r²SCAN+rVV10 predicts that MgHfBr6 in P-31c, No. 163 has a shear modulus μ of 10 GPa and a Young's modulus of elasticity of 25 GPa.

r²SCAN predicts that Sc3ZnO in Cmcm, No. 63 has a compression modulus of 102 GPa.

r²SCAN predicts that Ca16OsSi7O32 in Cm, No. 8 has a net magnetization of 0.00 μB/atom.

a search for surface states (r²SCAN) gives Mg3MoO6 in R-3, No. 148 (remark: may differ on a face or cut of like energy) a calculated total in-gap energy width of surface states of 0.71 eV, a calculated extension of filled surface states into the gap from the valence band edge of 0.60 eV and a calculated intrusion of empty surface bands into the bulk gap of 0.11 eV.